First-principles data

[Ag(S2O3)(H2O)]⁻(aq), linear, singlet, ligand bound by 1 S; ligand, in any protonation state: thiosulfate
functional: ωB97M-V/SMD//B3LYP-D4 with no outer waters
Ag–S(ligand) WBI: 0.46
Ag–O(H2O) WBI: 0.15